Calculated properties

Be₃Zn₃S₅Se (P3m1, trigonal), -2% biaxial strain parallel to (0001) / GGA-PBEsol / computed direct band gap: 2.003 eV
ScTi3Sb2P2 (P3m1) / GGA-PBEsol / enthalpy of formation: -1.0 eV per atom
AgNO3 (R-3c), +3% shear strain between [0001] and [11-20] / GGA-PBEsol / total energy per atom referenced to zero strain: 0.376 meV per atom / shear stress component: 0.314 GPa
TiWPtAl3 (Amm2) / r²SCAN / average DOS within approximately ±0.2 eV of the Fermi level: 0.332 states/eV per atom
TaCuGe₂ (P4/mmm, tetragonal) / GGA-PBEsol / elastic constant C13: 132.4 GPa / elastic constant C33: 214.9 GPa / elastic constant C44: 73.40 GPa / Poisson's ratio (Voigt–Reuss–Hill average): 0.422
Co₂Sn₃Pb (Fmm2, orthorhombic) / r²SCAN / first-shell Pb bond distance (max.): 3.457 angstrom
LaBiO4 (I41/a) / r²SCAN (remark: doubtful) / hole eff. mass (directional harmonic avg.): 3.308 m₀
YTlSe₂ (R3̄m, rhombohedral) / GGA-PBEsol / min. optical phonon freq. at Γ (imag. as negative): 47.21 cm⁻¹ / ε∞ (isotropic average): 8.646 / direction-averaged n(0): 2.941 / optical anisotropy Δn (ne − no): 0.145
TaW₂Mo₂ (I4/mmm, tetragonal) / EAM (force field) / average volume per atom: 16 Å3/atom
CdZn3Te4 (Pmm2) / GGA-PBEsol / computed direct band gap: 1.003 eV
InAlB2Sb4 (Pmm2) / GGA-PBEsol (remark: without LO-TO splitting) / top zone-centre optical mode: 504 cm⁻¹
Ti2TaBi (P4/mmm) / r²SCAN / average DOS within approximately ±0.2 eV of the Fermi level: 0.753 states/eV per atom / average electron speed at the Fermi level: 3.394 10⁵ m/s / GH: 68.14 GPa / VRH Young's modulus: 174.3 GPa / elastic constant C11: 211.7 GPa / elastic constant C12: 102.6 GPa
CSi₃ (P3m1, trigonal) / HSE12s / computed band gap: 0.0 eV
TaAsO5 (P4/nmm) / PET-OMAD-S (machine-learned potential) / average volume per atom: 13 Å3/atom
barium antimonate (BaSb₂O₆) (C2/m, monoclinic) / r²SCAN / electron effective mass: 0.45 m₀
Sc₂O₂Se (P3̄m1, trigonal) / r²SCAN / elastic constant C13: 88.91 GPa / elastic constant C33: 244.7 GPa / elastic constant C44: 91.17 GPa / Poisson's ratio (Voigt–Reuss–Hill average): 0.265 / vL (polycrystal): 7.168 km/s / transverse acoustic velocity vT in polycrystalline form: 4.056 km/s